r2SCAN+rVV10 gives InSbTe3 (P2/m) a net magnetic moment of 0.0 μB per atom.